First-principles data

At the PBEsol level, the band of the O-H stretch of hydrogen-bonded OH bonded to two Hf (the higher in wavenumber of 2 such; one mode per cell) at the reacting site after the step N-H* + MoO2Cl2 → N-MoO2Cl* + HCl on aminated monoclinic-phase HfO2(001) surface with 3.8 nm⁻² bridging NH2 plus 3.8 nm⁻² bridging OH (1.1 nm² surface cell) (remark: not checked against measurements; the product may have lower forms; rough, from few k-points) shows an in-plane IR intensity per cell (x + y) of 3100 km/mol.
At the r2SCAN+rVV10 level, the band of the O-H stretch of weakly hydrogen-bonded OH bonded to Si (the higher in wavenumber of 2 such; 2 modes per cell) at the reacting site before the step O-H* + HfCp(NMe2)3 → O-Hf(C5H5)(NMe2)2* + HNMe2 on OH-terminated α-cristobalite SiO2(101) with 4.9 single Si-OH groups per nm² (1.6 nm² surface cell) (remark: not checked against measurements) shows an infrared band strength per cell for out-of-plane polarisation of 7.8 km/mol.